DFT results

We ran DFT-PBEsol on La3Al3N2O6 (Cm) (+2.4% uniaxial strain along [001], other dimensions held) and found that its E(ε) − E(0) is 5.188 meV atom⁻¹ and its uniaxial stress σ (positive in tension) is 4.793 GPa.

We ran SevenNet-0 (machine-learned potential) on ordered W0.4Mo0.6 (C2/m) (+0.75% uniaxial deformation along [100]) and found that its E(ε) − E(0) is 0.134 meV atom⁻¹ and its uniaxial stress σ (positive in tension) is 0.267 GPa.

When InGaAlSb3 (P3m1) (+2.25% uniaxial strain along [1-100]) is calculated with PET-OMat-S (machine-learned potential), the E(ε) − E(0) is 3.051 meV atom⁻¹ and the uniaxial stress σ (positive in tension) is 1.355 GPa.

When InGa3N3As (P3m1) (+2.4% axial strain along [0001] at fixed cross-section) is calculated with PET-OMAD-S (machine-learned potential), the E(ε) − E(0) is 6.081 meV atom⁻¹ and the uniaxial stress σ (positive in tension) is 5.247 GPa.